DFT results

AMSET without the carriers' screening of phonons (r²SCAN's bands fitted to HSE06's, with spin-orbit coupling) run on stannite CZGS (I-42m, #121) finished: POP share of the total hole scattering rate at 900 K (pure crystal) = 96 %, ratio of the maximum p-type power factor along the best axis to the worst-axis power factor at the same carrier concentration (AMSET, 900 K) = 1.4, p-type PF_max (AMSET, best axis, 900 K) = 30.1 μW/(cm K²), AMSET electrical conductivity at 900 K for a hole concentration of 10¹⁹ cm⁻³ = 14 S/cm, AMSET-calculated mobility at 900 K for a hole concentration of 10¹⁹ cm⁻³ = 9 cm²/(V s)
optB86b-vdW run on HgPoS2 (R-3m, #166) finished: formation energy = 0.0 eV/atom
DFT-HSE06 run on Li2CuVS4 (P-42m, #111) finished: calculated electronic band gap = 2.4 eV
DFT-r2SCAN run on MnPd2 (Pnma, #62) finished: ρ_calc = 9.95 g/cm³, E_coh = 4.26 eV/atom, D(EF) = 0.201 per eV per atom